Simulation summary

* zinc-blende aluminum arsenide, Hf interstitial migration, charge state +1, unpaired electrons: 3: r2SCAN (remark: If the spin changes on the way, to 1 unpaired electrons, the barrier in r2SCAN could be as low as 1.39 eV) E_m (3D) 2.07 eV
* In1 Mo1 O4 (100) surface (space group P2_1/c), top layer O, then Mo: r²SCAN+U surface energy γ 0.68 J/m2
* perovskite calcium titanate (space group Pnma), electron trapped by its own lattice distortion: r2SCAN (remark: By its imaginary polar vibration the perfect crystal would distort at 0 K, and these numbers are for the undistorted form; no self-trapped carrier was found) trapping energy E_trap 0.00 eV
* Al1 Sb1 Te1 Zn1 (space group R3m), antisite Sb on the Te sublattice, growth conditions giving the lowest defect formation energy: r²SCAN+rVV10 with HSE06 band edges formation energy at the VBM for charge state 0 0.72 eV, formation energy at the VBM for charge state -1 0.77 eV
* Mg2 Se4 Si1 (space group Pnma), P atom occupying a Si lattice site: HSE06 E(-1/+1) - E_VBM 1.81 eV, E_CBM - E(-1/+1) 1.26 eV, E(-3/-1) - E_VBM 2.77 eV, E_CBM - E(-3/-1) 0.29 eV
* O9 Ta3 Y1 (space group P2_1/m), vacant Y site: HSE06 (remark: By its imaginary polar vibration the perfect crystal would distort at 0 K, and these numbers are for the undistorted form) E(-3/+1) - E_VBM 1.15 eV, E_CBM - E(-3/+1) 3.74 eV
* Cs2O2 (cesium peroxide) (space group Immm), F atom occupying an O lattice site: HSE06 (remark: further charges may be stable) E(-1/0) - E_VBM 1.22 eV, E_CBM - E(-1/0) 2.01 eV
* Ba4 Nb2 O9 (space group P6_3/m), Cl atom occupying an O lattice site, crystallographic site 12i, (x, y, z) = (0.11, 0.36, 0.61): HSE06 E(0/+1) - E_VBM 3.73 eV, E_CBM - E(0/+1) 1.43 eV, E(-1/0) - E_VBM 4.16 eV, E_CBM - E(-1/0) 1.00 eV